DFT results

* In₂ZnY₃ (P4/mmm): DFT (r2SCAN) magnetic moment per atom 0.0 Bohr magnetons per atom
* AlNaP (P-3m1): DFT (r2SCAN) magnetic moment per atom 0.0 Bohr magnetons per atom